Calculated properties

rev-vdW-DF2//r²SCAN+rVV10 gives the reaction HfCp(NMe2)3 → Hf(C5H5)(NMe2)2* + NMe2* (HfCp(NMe2)3 = (cyclopentadienyl)tris(dimethylamido)hafnium) at a full inhibitor layer of butanal (bound by butanal → C4H7O* + ½ H2; 4.0 per nm²) on clean W(110) (supercell area of 1.48 nm²) (remark: not checked against measurements; from a constrained structure, not a true saddle; the inhibitors move aside, over an unknown barrier) a transition-state energy (relative to the separated reactants) of 3.33 eV, an activation barrier (from the adsorbed state) of 3.88 eV and a shift of the transition-state energy by the inhibitor (inhibited less uninhibited surface, each at its best site) of 5.71 eV.
rev-vdW-DF2//r²SCAN+rVV10 gives the reaction O-H* + Hf(MeCp)2Me2 → O-Hf(MeCp)Me2* + MeCpH (Hf(MeCp)2Me2 = dimethylbis(methylcyclopentadienyl)hafnium) at a full inhibitor layer of aniline (bound by aniline + OH* → C6H6N* + H2O; 4.2 per nm²), less one molecule per cell, on amorphous HfO2 with 6.7×10¹⁴ OH/cm² (supercell area of 1.19 nm²) (remark: not checked against measurements; a surface atom is drawn up, over an unknown barrier; an unconfirmed saddle; one patch of a glass that a learned potential made) a transition-state energy (relative to the separated reactants) of 2.23 eV, an activation barrier (from the adsorbed state) of 2.95 eV and a shift of the transition-state energy by the inhibitor (inhibited less uninhibited surface, each at its best site) of 2.10 eV.
r²SCAN+rVV10 predicts that the reaction O-[C3H9Si]* + MoO2Cl2 → O-MoOCl2(O[C3H9Si])* at a full inhibitor layer of (dimethylamino)trimethylsilane (bound by SiMe3(NMe2) + H* → SiC3H9* + C2H7N; 2.5 per nm²) on α-cristobalite SiO2(101) with 4.9 single silanols per nm² (1.63 nm² cell) (remark: not checked against measurements) has a transition-state energy (relative to the separated reactants) of 1.43 eV, an activation barrier (from the adsorbed state) of 1.85 eV and a reaction energy (from the separated reactants to the adsorbed products) of -0.52 eV.
ωB97M-V//r²SCAN+rVV10 predicts that the reaction [C11H19O2]* + HfCp(NMe2)3 → NMe2* + [C11H19O2]Hf(C5H5)(NMe2)2 (HfCp(NMe2)3 = (cyclopentadienyl)tris(dimethylamido)hafnium) at a full inhibitor layer of 2,2,6,6-tetramethyl-3,5-heptanedione (enol) (bound by Hthd + NH2* → C11H19O2* + NH3; 1.7 per nm²), less one molecule per cell, on amorphous Si3N4, surface groups: 4.3 NH2/nm² + 4.3 NH/nm² (supercell area of 1.16 nm²) (remark: not checked against measurements; from a constrained structure, not a true saddle; its edge-sharing tetrahedra may be unusually reactive; one patch of a glass that a learned potential made; the reference layer relaxed to a lower form; the slab has a lower form) has a transition-state energy (relative to the separated reactants) of 4.23 eV and an activation barrier (from the adsorbed state) of 5.30 eV.
RPBE//r²SCAN+rVV10 predicts that the reaction Mo(MeCp)(CO)2(NO) → O* + C8H7MoNO2* (Mo(MeCp)(CO)2(NO) = dicarbonyl(methylcyclopentadienyl)(nitrosyl)molybdenum) on bare Mo(110) (1.12 nm² cell) (remark: r2SCAN+rVV10 missed its lab check on barriers) has a transition-state energy (relative to the separated reactants) of -3.42 eV.
r²SCAN+rVV10 predicts that the reaction O-H* + Hf(NMe2)4 → O-Hf(NMe2)3* + HNMe2 (Hf(NMe2)4 = tetrakis(dimethylamido)hafnium) at a full inhibitor layer of trimethoxy(propyl)silane (bound by Si(nPr)(OMe)3 + H* → SiC5H13O2* + CH4O; 2.3 per nm²), less one molecule per cell, on hydroxylated m-ZrO2(-111) with 4.5 bridging OH/nm² (supercell area of 1.33 nm²) (remark: not checked against measurements) has a transition-state energy (relative to the separated reactants) of -2.11 eV, an activation barrier (from the adsorbed state) of 0.26 eV, a shift of the transition-state energy by the inhibitor (inhibited less uninhibited surface, each at its best site) of 0.36 eV, a reaction energy (from the separated reactants to the adsorbed products) of -2.90 eV and a reaction energy (from the separated reactants to the separated products) of -2.93 eV.
rev-vdW-DF2//r²SCAN+rVV10 gives the reaction AlMe2(OiPr) → AlMe(OiPr)* + Me* (AlMe2(OiPr) = isopropoxodimethylaluminium) at a full inhibitor layer of acetylacetone (enol) (bound by Hacac → C5H7O2* + ½ H2; 2.7 per nm²), less one molecule per cell, on clean Cu(111) (supercell area of 1.48 nm²) (remark: not checked against measurements; a lower path may exist; from a constrained structure, not a true saddle; the inhibitors move aside, over an unknown barrier) a transition-state energy (relative to the separated reactants) of -0.62 eV, an activation barrier (from the adsorbed state) of 0.90 eV and a shift of the transition-state energy by the inhibitor (inhibited less uninhibited surface, each at its best site) of 0.12 eV.
rev-vdW-DF2//r²SCAN+rVV10 gives the reaction MoOCl4 → MoOCl3* + Cl* at a full inhibitor layer of butanethiol (bound by BuSH → C4H9S* + ½ H2; 5.6 per nm²) on bare TiN(100) surface (supercell area of 1.78 nm²) (remark: not checked against measurements; from a constrained structure, not a true saddle; its electronic state is in doubt; the inhibitors move aside, over an unknown barrier; the reference layer relaxed to a lower form) a transition-state energy (relative to the separated reactants) of 1.76 eV and a shift of the transition-state energy by the inhibitor (inhibited less uninhibited surface, each at its best site) of 6.23 eV.
r²SCAN+rVV10 gives the reaction Si-CH3 + NH3 → Si-NH2 + CH4 of one molecule with one Si-CH3 bond in hydrogenated amorphous silicon carbide (SiC:H) with 42% H (modelled as Si40C44H60) (at one 1.86 Å bond picked for a low product, with the attacked Si bonded to 4 C, and the leaving C to 3 H and 1 Si at angles of 107°, 113° and 114° to the bond) (remark: barely checked against measurements; the glass is a bond-switching model; probably about 0.2 eV too low, to judge by coupled cluster on molecules) a transition-state energy (relative to the free gas and the empty glass) of 2.94 eV and an activation barrier (from the molecule's lowest state beside the bond) of 2.55 eV.
rev-vdW-DF2//r²SCAN+rVV10 gives the reaction O-H* + MoO2Cl2 → O-MoO2Cl* + HCl at a full inhibitor layer of chlorotrimethylsilane (bound by SiMe3Cl + H* → SiC3H9* + HCl; 2.7 per nm²) on amorphous Al2O3 with 7.2×10¹⁴ OH/cm² (supercell area of 1.11 nm²) (remark: not checked against measurements; one patch of a glass that a learned potential made; the slab has a lower form) a transition-state energy (relative to the separated reactants) of 0.38 eV, an activation barrier (from the adsorbed state) of 0.83 eV, a reaction energy (from the separated reactants to the adsorbed products) of -0.18 eV and a reaction energy (from the separated reactants to the separated products) of -0.03 eV.
optB88-vdW//r²SCAN+rVV10 predicts that the reaction [C6H6N]* + AlMe3 → Me* + [C6H6N]AlMe2* (AlMe3 = trimethylaluminium) at a full inhibitor layer of aniline (bound by aniline → C6H6N* + ½ H2; 1.9 per nm²) on clean Ru(0001) (supercell area of 1.57 nm²) (remark: not checked against measurements; a higher saddle may lie on the way; from a constrained structure, not a true saddle) has a transition-state energy (relative to the separated reactants) of -1.06 eV and an activation barrier (from the adsorbed state) of 0.41 eV.
rev-vdW-DF2 on r²SCAN+rVV10 geometries predicts that the reaction Zr-O + H2O → Zr-OH + H-O of one molecule with one Zr-O bond in ZrSiO4 glass (single reaction site chosen for low E_product, 2.02 Å bond, first shell of attacked Zr: 6 O, of leaving O: 3 Zr, θ at O = 92° and 159° relative to the bond) (remark: barely checked against measurements; a learned potential made the glass; other bonds change too; probably about 0.2 eV too low, to judge by coupled cluster on molecules; the search is unsure in glasses with a metal; the attacked bond doesn't fully break; a higher saddle may lie on the way) has a transition-state energy (relative to the free gas and the empty glass) of 0.96 eV.